Simulation summary

At the DFT (PBEsol) level, rhombohedral Zr₆AlN [No. 148] shows an electrical resistivity at 300 K of 85.9 μΩ cm.

At the DFT (LDA) level, Zr2TiVAs2 [Immm] shows a near-Fermi-level density of states (DOS, window half-width ≈ 0.4 eV) of 0.567 states/eV per atom.

At the GFN1-xTB (tight binding) level, Nb8Ag [I4/mmm] (+1% biaxial strain in the (001) plane) (remark: without LO-TO splitting) shows an ω_max(Γ) of 205 cm⁻¹.

At the PET-OMat-S (machine-learned potential) level, VPt [P4/mmm] (+4.5% biaxial strain in the (100) plane, other dimensions held) (remark: without LO-TO splitting) shows an ω_max(Γ) of 159 cm⁻¹.

At the TPSS level, cubic ScIrNiIn [No. 216] shows an atomic volume of 16.0 Å³/atom.

According to hybrid DFT (HSE06), LaPtGe3 [I4mm] has a computed band gap Eg of 0.00 eV.

According to optB88-vdW, MoIr4Al5 [P4/mmm] has a near-Fermi-level density of states (DOS, window half-width ≈ 0.2 eV) of 0.454 states/eV per atom.

At the DFT (PBEsol) level, orthorhombic YMoN₃ [No. 63] shows a computed minimum direct energy gap of 0.823 eV.

At the MACE-MPA-0 (machine-learned potential) level, orthorhombic Sn₅Ge₂Pb₃ [No. 44] shows an atomic volume of 35.1 Å³/atom.

At the DFT (r2SCAN) level, orthorhombic Mg₂Cd₃S₄Se [No. 44] ((001) plane strained biaxially by -0.75%) shows a lattice parameter along the a axis of 4.107 Å, a lattice constant b of 4.114 Å, a lattice constant c of 29.39 Å, a ρ_calc of 3.966 g cm⁻³, a mean NN distance of 2.501 Å and a min. Se–1NN distance of 2.552 Å.

According to DFT (PBEsol), CsKPH [P3m1] (remark: without LO-TO splitting) has an ω_max(Γ) of 2106 cm⁻¹.

According to hybrid DFT (HSE06), hexagonal Zr₃IrCoNiAl₃ [No. 174] (remark: doubtful: it relaxed to a cell whose proportions differ from the given one's by over 8%) has an atomic volume of 16.1 Å³/atom.

At the r²SCAN+D3(BJ)-ATM level, tetragonal SbSO [No. 139] shows an atomic volume of 17.2 Å³/atom.

According to r²SCAN+D3(BJ), monoclinic W₄Nb₃Mo [No. 8] ((001) plane strained biaxially by +1.5%) has an atomic volume of 16.6 Å³/atom.

At the TPSS level, hexagonal HgInSe [No. 187] (remark: doubtful: the gap is so narrow that the bands may be inverted) shows a CBM effective mass of 0.55 mₑ.

At the DFT (PBEsol) level, hexagonal molybdenum triselenide [No. 182] (remark: without LO-TO splitting) shows an ω_max(Γ) of 280 cm⁻¹.

At the DFT (r2SCAN) level, V3Fe [Pm-3n] (-2.25% biaxial strain in the (001) plane, other dimensions held) shows a frequency of the lowest Γ-point optical mode (negative values denote imaginary frequencies) of 188.9 cm⁻¹.

According to hybrid DFT (HSE06), monoclinic PbSnSTe [No. 11] has a computed band gap Eg of 0.86 eV.

At the DFT (PBEsol) level, NaScGeBr3Cl3 [P1] shows a hole effective mass (harmonic mean over directions) of 1.245 mₑ, an isotropic shear modulus μ (Hill approximation) of 7.98 GPa, a Young's modulus E in the Hill approximation of 21.05 GPa, a Poisson's ratio from the Hill-averaged bulk and shear moduli of 0.319 and an aggregate compressional wave velocity VP of 3.029 km/s.

According to optB88-vdW, monoclinic AuAsTe₄ [No. 12] (pressurized to 3 GPa) has a near-Fermi-level density of states (DOS, window half-width ≈ 0.2 eV) of 0.487 states/eV per atom.

According to hybrid DFT (HSE06), WCoPt [Imm2] (-2% uniaxial strain along [010]) has a computed band gap Eg of 0.00 eV.

At the r²SCAN+D3(BJ) level, monoclinic ScSbO₄ [No. 14] shows a formation energy of -2.61 eV atom⁻¹.

According to r²SCAN+rVV10, orthorhombic Ag₂Au₂TeSe [No. 35] (remark: doubtful: it includes the strain energy of another functional's geometry) has a formation energy of -0.05 eV atom⁻¹.

According to DFT (r2SCAN), trigonal Zr₂VC₂N [No. 164] has a formation energy of -1.18 eV atom⁻¹.

According to HSE06+D3(BJ), ε-indium(II) selenide (remark: doubtful: it includes the strain energy of another functional's geometry) has a formation energy of -0.59 eV atom⁻¹. When InSe (phase not stated) is measured, the formation enthalpy is -28.2 kcal/mol (298 K, combustion calorimetry).

According to hybrid DFT (HSE06), trigonal NbMoSe₃Te [No. 156] has a near-Fermi-level density of states (DOS, window half-width ≈ 0.2 eV) of 0.089 states/eV per atom, a spin polarisation near the Fermi level of -49.83 % and a largest on-site spin moment of 0.601 μ_B.

According to MS0, WNi3In2 [P4/mmm] has a formation energy of 0.03 eV atom⁻¹.

At the MS1 level, Sr2PbSnO6 [P21/c] (remark: doubtful: it includes the strain energy of another functional's geometry) shows a formation energy of -2.06 eV atom⁻¹.

At the MACE-MPA-0 (machine-learned potential) level, AuCuGa2O4 [P-6m2] shows a C44 of 25.53 GPa, a Poisson's ratio from the Hill-averaged bulk and shear moduli of 0.339, an aggregate compressional wave velocity VP of 4.854 km/s, a polycrystalline shear wave velocity of 2.395 km/s and a Debye temperature (elastic) of 348.9 K.

According to DFT (r2SCAN), trigonal RbK₃Na₂As₂ [No. 156] (-3% [112̄0] uniaxial strain) (remark: without LO-TO splitting) has an ω_max(Γ) of 178 cm⁻¹.

At the DFT (r2SCAN) level, Os2B3 [P63/mmc] shows an atomic volume of 9.6 Å³/atom.

According to hybrid DFT (HSE06), hexagonal disodium peroxide [No. 194] has a computed minimum direct energy gap of 3.902 eV.